Within r2SCAN on HSE06 geometries, Pt on Mg's site in MgO [Fm-3m] (charge -1, spin 1/2, about D4h symmetry) is found to have an integrated spin density summed over all Mg sites of 0.00 electrons, an integrated spin density summed over all O sites of 0.27 electrons and an integrated spin density summed over all Pt sites of 0.73 electrons.
Se on S's site in 2H-MoS2 [P63/mmc] (2H polytype, at the measured lattice, charge 0, atom: Mo with 5 S at 2.40 Å and 1 Se at 2.52 Å, 2.5 Å from the defect) was studied in HSE06 ΔSCF on r2SCAN geometries (remark: such values missed their lab check, which had only other elements), where its Mo 3d XPS chemical shift relative to the defect-free host equals -0.08 eV.
Cl_{O} in α-Ga₂O₃ [R3̄c] (direction-averaged, q = +1, n_def = 1e20 cm⁻³, carrier-phonon scattering not included) was studied in PBEsol (partly with r2SCAN force constants) + T-matrix and Boltzmann transport (remark: the same calculation in r2SCAN missed its lab check on dopants that give free carriers; the defect's scattering is probably a little low), where its reduction in lattice thermal conductivity at room temperature equals 9.0 % and its defect contribution to the thermal resistivity at room temperature equals 6.5 m K/kW.
The etch reaction CuCl2(s) + CF3COOH(g) → CuCl(CF3COO)(g) + HCl(g) of bulk CuCl2 [C2/m] was studied in RPBE//r2SCAN+rVV10 (remark: only r2SCAN+rVV10 has a lab check's verdict), where its net reaction energy per atom removed equals 0.84 eV.
Within r2SCAN+rVV10, the band of the bend of OH bonded to Al (mixed with the Al-O stretch of OH bonded to Al; 3 modes per cell) at the reacting site before the step O-H* + Hf(NMe2)4 → O-Hf(NMe2)3* + HNMe2 on AlN(101̄0) with 1 ML OH atop surface Al and 1 ML H atop surface N (one per site) (cell covering 0.9 square nanometres) is found to have a lowest harmonic frequency in the band of 799 cm-1 and a highest harmonic frequency in the band of 839 cm-1.
the TiC(100)-supported Fe_6 cluster (bare support) (minimum-energy configuration found, non-reacted with the surface) was studied in r2SCAN+rVV10 (remark: this method missed its lab check; its magnetic state differs between methods), where its binding energy per atom relative to isolated adatoms (positive = bound) equals 0.80 eV, its detachment energy of one atom to an isolated adatom equals 0.84 eV, its per-atom energy with the bulk metal as zero equals 1.04 eV, its cluster binding energy per atom with respect to atoms in vacuum (> 0 if bound) equals 3.84 eV, its energy required to break up into separate 4- and 2-atom clusters on the surface equals 0.92 eV and its energy required to break up into separate 3- and 3-atom clusters on the surface equals 1.51 eV.
An O atom (bonded to 3 In and 1 Ga; 3.03 Å from the defect) at an O vacancy (charge 0; the missing O was bonded to 4 In; nearest metals In at 1.5 Å, In at 2.2 Å, In at 2.2 Å, In at 2.5 Å and In at 3.7 Å) in a-In-Ga-O (cation ratio In:Ga = 3:1) was studied in r2SCAN (remark: such values missed their lab check; a learned potential made the glass), where its C_Q (e²qQ/h) of ¹⁷O equals -2.94 MHz and its quadrupole asymmetry parameter η equals 0.55.
Mn_{Ga}-Sn_{Ga} in Ga1 N1 (global-minimum configuration found for each charge state) was studied in HSE06 (remark: not checked against measurements), where its change in defect formation energy at -1.5% volumetric strain under hydrostatic deformation, charge state 0 equals 197 meV, its change in defect formation energy at +1.5% volumetric strain under hydrostatic deformation, charge state 0 equals -192 meV, its ΔE_form (-2% biaxial strain, (001) plane, q = 0) equals 392 meV, its ΔE_form (+2% biaxial strain, (001) plane, q = 0) equals -405 meV, its change in defect formation energy at -1% strain under uniaxial stress along [100] for charge state 0, most favorable orientation equals 60 meV and its change in defect formation energy at +1% strain under uniaxial stress along [100] for charge state 0, most favorable orientation equals -74 meV.